PBEsol predicts that ScRh6Ir [No. 225] (wavelength: 633, thickness: 10) has a least plasma energy over polarisations of 6.99 eV, a reflectance at 633 nm of 79 %, a plasmonic quality −ε1/ε2 at 633 nm of 1.05, a lightness L* of 90, a redness a* of -2 and a yellowness b* of 8.
PBEsol gives Y2MgTe2 [No. 129] (wavelength: 633, thickness: 10) a least plasma energy over polarisations of 1.20 eV, a reflectance at 633 nm of 49 %, a plasmonic quality −ε1/ε2 at 633 nm of 0.01, a lightness L* of 72, a redness a* of -2 and a yellowness b* of 12.